| compound | symmetry | method | remark | result |
|---|---|---|---|---|
| ScHfFe4 | F-43m | r²SCAN | - | highest magnetic moment on any atom 2.48 μB; volume magnetization μ_0M 0.94 T; modulus of the electron spin polarization P(E_F) 1 %; E(lowest non-FM order) − E(FM) 179 meV per magnetic atom |
| NiV2O6 | C2/m | r2SCAN+U+rVV10 | - | highest magnetic moment on any atom 1.68 μB; volume magnetization μ_0M 0.00 T; E(lowest non-FM order) − E(FM) -1 meV per magnetic atom |
| Sr2NiO4 | I4/mmm | r²SCAN | the magnetic order is undecided | highest magnetic moment on any atom 0.52 μB; volume magnetization μ_0M 0.08 T; modulus of the electron spin polarization P(E_F) 76 %; E(lowest non-FM order) − E(FM) 1 meV per magnetic atom |
| Y2Sc2SnSiO | C2/m | r²SCAN | - | highest magnetic moment on any atom 0.20 μB; volume magnetization μ_0M 0.12 T; modulus of the electron spin polarization P(E_F) 2 %; E(lowest non-FM order) − E(FM) 5 meV per magnetic atom |
| PbGd15O24 | P1 | r²SCAN | the magnetic order is undecided | highest magnetic moment on any atom 6.85 μB; volume magnetization μ_0M 0.00 T; E(lowest non-FM order) − E(FM) -5 meV per magnetic atom |
| Ni5Ta3O12 | Cc | r2SCAN+U | - | highest magnetic moment on any atom 1.70 μB; volume magnetization μ_0M 0.00 T; E(lowest non-FM order) − E(FM) -1 meV per magnetic atom |
| Ni2CoO6 | Pnnm | r²SCAN | - | highest magnetic moment on any atom 0.64 μB; volume magnetization μ_0M 0.15 T; modulus of the electron spin polarization P(E_F) 94 %; E(lowest non-FM order) − E(FM) 13 meV per magnetic atom |
| YMn3O5 | P6_3/mmc | r²SCAN | - | highest magnetic moment on any atom 3.93 μB; volume magnetization μ_0M 0.00 T |
| W3TcAs8 | C2/m | r²SCAN | the magnetic order is undecided | highest magnetic moment on any atom 0.41 μB; volume magnetization μ_0M 0.00 T; modulus of the electron spin polarization P(E_F) 0.00 %; E(lowest non-FM order) − E(FM) -3 meV per magnetic atom |
| Zn2Al4Cr3Te12 | C2/m | r2SCAN+rVV10 | the magnetic order is undecided | highest magnetic moment on any atom 3.41 μB; volume magnetization μ_0M 0.19 T; modulus of the electron spin polarization P(E_F) 100 %; E(lowest non-FM order) − E(FM) 2 meV per magnetic atom |
| KMn2(PO4)3 | P2_13 | r2SCAN+U | - | highest magnetic moment on any atom 2.59 μB; volume magnetization μ_0M 0.00 T; E(lowest non-FM order) − E(FM) -5 meV per magnetic atom |
| RuO2 | I4/m | r²SCAN | - | highest magnetic moment on any atom 0.80 μB; volume magnetization μ_0M 0.00 T; E(lowest non-FM order) − E(FM) -59 meV per magnetic atom |
| Hf24Ti7OsO64 | Cm | r²SCAN | the magnetic order is undecided | highest magnetic moment on any atom 0.93 μB; volume magnetization μ_0M 0.02 T |
| SmCo2Ge2 | I4/mmm | r²SCAN | 4f moments left out | highest magnetic moment on any atom 1.02 μB; volume magnetization μ_0M 0.00 T; modulus of the electron spin polarization P(E_F) 0.00 %; E(lowest non-FM order) − E(FM) -48 meV per magnetic atom |
| YCo4B4 | P4_2/n | r²SCAN | the magnetic order is undecided | highest magnetic moment on any atom 0.27 μB; volume magnetization μ_0M 0.00 T; modulus of the electron spin polarization P(E_F) 0.00 %; E(lowest non-FM order) − E(FM) -1 meV per magnetic atom |
| Co3Ge | P6_3/mmc | r²SCAN | the magnetic order is undecided | highest magnetic moment on any atom 1.56 μB; volume magnetization μ_0M 1.13 T; modulus of the electron spin polarization P(E_F) 52 %; E(lowest non-FM order) − E(FM) 1.4 meV per magnetic atom |